First-principles data

With r2SCAN+rVV10, we obtain for a shorted FeCAP made of (001)-oriented Pca21 Hf0.5Zr0.5O2 and Mo(110) electrodes (8 cation planes thick, ordered alloy, bcc Mo strained to fit the film, abrupt single-domain model, polarization counted from cubic fluorite, with Ti in place of all the outermost cations at its top interface, polarized toward the top interface) (remark: not checked against measurements) a top-interface CBO shift from the stoichiometric-interface value of 0.69 eV. With r²SCAN, we obtain for Cd migration by the vacancy mechanism in TiB2 in P6/mmm (on Ti's site, paired with a vacancy of Ti) (remark: not checked against measurements; activation energies built on it missed their lab check) a migration barrier within the (001) plane of 5.44 eV, an upper limit on the migration energy for diffusion in all three dimensions of 8.76 eV and a highest saddle-point energy for solute jumps, relative to the most stable solute–vacancy pair of 1.07 eV. With PBEsol ΔSCF on r2SCAN+rVV10 geometries, we obtain for a surface O atom (bonded to H and 2 Hf, and to Hf of the adsorbate; 0.2 Å above the adsorbate-free surface's top heavy atom) beside the adsorbed product of the step O-Hf(NMe2)3* + H2O → O-Hf(NMe2)2(OH)* + HNMe2 (earlier: Hf(NMe2)4 binds at O-H and loses NMe2 as HNMe2) on hydroxylated monoclinic HfO2(001), with 7.6 bridging OH per nm² (coverage 0.95 per nm²) (remark: its lab check passed, but had no case like this; the product may have lower forms) an EB(O 1s) (adsorbate-free surface E_vac = 0, calibrated to one experimental line) of 537.09 eV and a ΔEB(O 1s) relative to the substrate line of 1.68 eV. With transition-state theory with Eckart tunneling on PW6B95-D3(BJ)//ωB97X-D3(BJ), we obtain for the exchange reaction SnH2Cl2(g) + BH3(g) → SnH3Cl(g) + BH2Cl(g) (remark: not checked against measurements; overstated, as the saddle lies below the reactants) a log10 of the bimolecular rate constant in cm³/(molecule·s) at 100 °C (high-pressure limit) of -12.5, a log10 of the bimolecular rate constant in cm³/(molecule·s) at 200 °C (high-pressure limit) of -12.7, a log10 of the bimolecular rate constant in cm³/(molecule·s) at 300 °C (high-pressure limit) of -12.7 and a log10 of the bimolecular rate constant in cm³/(molecule·s) at 400 °C (high-pressure limit) of -12.8. With TASK on r2SCAN+rVV10 geometries, we obtain for ferroelectric orthorhombic (Pca2_1) Hf0.5Zr0.5O2(111) sandwiched between short-circuited Ir(111) electrodes (6 cation planes thick, ordered alloy, fcc Ir strained to fit the film, abrupt single-domain model, polarization counted from cubic fluorite, with 1/2 O removed for each outermost cation at its top interface, polarized toward the top interface) (remark: not checked against measurements) an out-of-plane electric field in the film (negative when opposite to the polarization) of -1.0 MV/cm. Calculations on Rh(Me-amd)(CO)2 adsorbed on Rh(111) precovered with 11.4 Al per nm² (1.57 nm² cell, Me-amd: N,N'-dimethylacetamidinate) with rev-vdW-DF2 (remark: the surface itself rearranges; the layer rearranges into a higher form than its reference, and a lower one may exist; an adsorbed state may be short-lived; it may split as it lands; the layer has a lower arrangement that the search missed; the search may have missed a lower arrangement of the layer) yield a smallest bond length between Rh of the adsorbate and Al of the surface of 2.50 Å, a smallest bond length between N of the adsorbate and Al of the surface of 1.90 Å, a smallest bond length between C of the adsorbate and Al of the surface of 2.08 Å, a d_max(C-N) within the adsorbate of 1.53 Å, a d_C–C of the adsorbed species of 1.53 Å and an adsorbate Rh–N bond length of 2.48 Å. With LAK on r2SCAN geometries, we obtain for Zn2SnO4 (P4122) with Ge on 3.12% of the Zn sites (7.7×10²⁰ cm⁻³) (periodic array of neutral dopants, site beside 6 O, at the undoped r2SCAN lattice, site symmetry 2, no spin-orbit coupling) (remark: not checked against measurements; another form is close in energy, and other methods may prefer it) an EF − EC (undoped host with the same number of electrons in jellium) of 1.366 eV. Calculations on the (N_O + Zr_In) complex in bixbyite diindium trioxide (charge 0, C1 symmetry, local vibrational mode: the only one) with r²SCAN (remark: its lab check passed, but had no case like this) yield a ν_harm of 708 cm^-1 and a harmonic LVM frequency (defect nitrogen as ¹⁵N instead of ¹⁴N) of 691 cm^-1. With harmonic transition-state theory on optB88-vdW//rev-vdW-DF2, we obtain for the conversion of AlF* + H* to Al* + HF* over NiAl(100) with Al termination (remark: the same calculation in rev-vdW-DF2 missed its lab check on barriers; freeing the products takes more than this barrier; a much lower path may exist; probably too high; only an estimate, as no saddle converged; a reactant or product has no intact minimum) a 200 °C forward rate constant per site at unit coverages, log10(k/s⁻¹) of -10.0, a 300 °C forward rate constant per site at unit coverages, log10(k/s⁻¹) of -6.0 and a 400 °C forward rate constant per site at unit coverages, log10(k/s⁻¹) of -3.1. Calculations on the etch step (*Si)3SiI + HI(g) → (*Si)2SiI2 + *SiH (HI breaking the Si-Si back bond) on H-terminated Si(111) (one H per surface Si atom) (1.15 nm² cell) with r2SCAN+rVV10 (remark: not checked against measurements) yield an E_ads of the reactant (negative if bound) of -0.20 eV and a product energy relative to the separated reactants of 0.76 eV. With HISS, we obtain for F interstitial in 1:1:2 (In:Ga:Zn) amorphous In-Ga-Zn oxide (remark: a learned potential made the glass; not checked against measurements; a lower hop is often missed; one hop doesn't show how mobile it is) a SD of the lowest hop barrier over sites, F hopping at charge -1 of 0.38 eV. With ωB97M-V/C-PCM//B3LYP-D4, we obtain for the aqueous cleavage of the Si-Ge bond of Si(OH)3-Ge(GeH3)3 (a cluster model of SiGe) by water (3 further explicit waters, in pure water, an alternative to the lowest path found, associative path) (remark: this method missed its lab check; ωB97M-V's barriers for Ge and SiGe are far above those from measured etch rates) a ΔG‡(25 °C, largest rise from reactants or any earlier minimum) of 66.5 kJ mol⁻¹.